Simulation summary

[r²SCAN+U] copper iron scandium oxide CuFeSc₂O₆ (space group Ibca): density = 4.53 g/cc, energy above the lowest-energy combination of other phases = 65 meV/atom